DFT results

crystal  space group  case  theory  electron work function [eV]
Ti2ZrN4(130) surface  Cmcm, no. 63  -  r²SCAN  4.21
AgPtBa6(10-10) surface  P-31c, no. 163  -  r²SCAN  2.39
Gd2ReC2  Pnma  (101) surface  r²SCAN+rVV10  3.26
InAu2Mg7(105) surface  P4/mmm, no. 123  -  r²SCAN+rVV10  3.91
Ag2MoCl6  R-3  (0001) surface  r²SCAN+rVV10  6.47
Mo3Nb4Ti(214) surface  P4/mmm, no. 123  -  r²SCAN  3.81
Sc3BiTe2(10-10) surface  P6_3/mmc, no. 194  -  r²SCAN  4.00
HgMg3Li(151) surface  Cmcm, no. 63  -  r²SCAN  3.90
ZrNbSi  I4/mmm  (001) surface  GGA-PBEsol  3.14
SnNi2Y2(112) surface  Immm, no. 71  spin-unpolarized  GGA-PBEsol  3.69
Sc5SbTe4(310) surface  I4/m, no. 87  -  r²SCAN  3.20
Sc5S7  C2/m  (101) surface  r²SCAN  4.39
Y3GeTe2  Immm  (010) surface  r²SCAN+rVV10  3.12
Ga3Ta5(112) surface  I4/mcm, no. 140  -  r²SCAN  4.16
Ga3Ca3Li(100) surface  C2/m, no. 12  -  r²SCAN  2.90
OsScB2(101) surface  Pnma, no. 62  -  r²SCAN  3.06
CoSn2  I4/mcm  (312) surface  r²SCAN  4.38
Cu2YGe2(103) surface  I4/mmm, no. 139  -  r²SCAN+rVV10  4.20
Tb3As2S(105) surface  Immm, no. 71  -  r²SCAN+rVV10  3.08
Ta2HfN(001) surface  P4/nmm, no. 129  -  r²SCAN  3.00
EuGe2-type CaSi2(11-22) surface  -  -  r²SCAN  3.44
Co6Fe5Mn(101) surface  Immm, no. 71  -  r²SCAN  4.26
Pt2Ge(111) surface  I4/mmm, no. 139  -  r²SCAN  5.02
Sn3TlTe4(100) surface  Cmmm, no. 65  -  r²SCAN+rVV10  4.51
TbDy2Ru  Pnma  (031) surface  r²SCAN  3.08
GaCo4Fe(310) surface  C2/m, no. 12  -  r²SCAN  4.77
NaTl  Cmcm  (100) surface  r²SCAN+rVV10  2.56
Zr5AlSn2  I4/mcm  (321) surface  r²SCAN  3.83
WAs2(10-1) surface  C2/m, no. 12  -  r²SCAN  5.09
Cu2Ti3O(100) surface  P4_132, no. 213  -  r²SCAN  3.76
NaFe4As2  R-3m  (0001) surface  r²SCAN  1.77
InLa2Te(102) surface  P4/mmm, no. 123  -  r²SCAN+rVV10  3.29